First-principles data

Within r²SCAN, Sb1 Sn1 Ti6 [Pm3̄] is found to have a formation energy per atom of -0.39 eV per atom. Ba1 F1 Mg1 Sb1 [P4/nmm] was studied in r²SCAN+rVV10, where its m_e* equals 0.39 m_0. Cd1 Nd1 Ni4 [F4̄3m] was studied in r²SCAN, where its total magnetic moment without the 4f contribution equals 0.73 μB per formula unit, its magnetic polarization J with 4f moments omitted equals 0.096 T and its Fermi-level spin polarization in percent (4f moments excluded) equals -45. C₆H₁₅NO₈ [P2₁] was studied in r²SCAN+rVV10, where its effective electron mass in the b direction equals 3.0 m_0 and its m_n* at 10° to the bc-plane normal equals 25 m_0. Sc3Nb2WC6 [C2/m] was studied in r²SCAN, where its bare Drude plasma energy equals 4.34 eV, its minimum unscreened plasma energy over polarizations equals 4.25 eV, its ħω of the lowest plasmon equals 21.86 eV, its solar absorptance of an opaque sample equals 52 %, its T_vis of a 10 nm film equals 29 % and its hyperbolic bandwidth equals 0.00 eV. Within r²SCAN, In2 Li1 Pd1 [Fm3̄m] is found to have a dip position in the reflection spectrum of 690 nm and a reflectance at the dip of 49 %. Within r²SCAN+U, Mg1 Mn2 Na2 O6 [R3̄] is found to have a volume of 10.9 A^3/atom. Within r²SCAN+rVV10, As2 Ra1 Th1 [R3̄m] is found to have a m* of holes parallel to the (001) plane of 0.53 m_0 and a m_h* along c of 0.94 m_0.